r2SCAN on r2SCAN+rVV10 geometries run on adsorbate-free Ru(0001), surface Ru atom (bonded to 9 Ru, and to N of the adsorbate; 0.1 Å above the adsorbate-free surface's top heavy atom; one of 2 alike) beside intact adsorbed Zr(NMe2)4, coverage 0.99 × 10¹⁴ cm⁻² finished: Bader charge on Ru in the ground state = -0.01 e, Ru Bader charge (core-hole state, incl. hole charge) = -0.27 e
r2SCAN on r2SCAN+rVV10 geometries run on bare RuAl(110), surface Ru atom (bonded to 6 Al and 4 Ru, and to 2 Cl of the adsorbate; 0.2 Å above the adsorbate-free surface's top heavy atom) beside reacted WCl6 (split into Cl4W (on Al and Ru) and 2 × Cl (on Al and Ru)), coverage 1.00 per nm² (remark: other products may be lower) finished: Bader charge on Ru in the ground state = -1.19 e, Ru Bader charge (core-hole state, incl. hole charge) = -1.10 e